Computed values

Si0.5Ge0.5(100) 2×1 with a single H bonded to each dimer atom, etch step (*Ge)2(*SiH)GeF + HF(g) + H2O(g) → (*Ge)2GeF2 + *SiH2 + H2O(g) (HF breaking the Ge-Si dimer bond, with H2O as the proton's relay), surface area of 1.22 nm² per cell
functional: r²SCAN+rVV10
remark: one random arrangement of the alloy
product-state length of the new Ge-F bond: 1.74 Å
product-state length of the new Si-H bond: 1.48 Å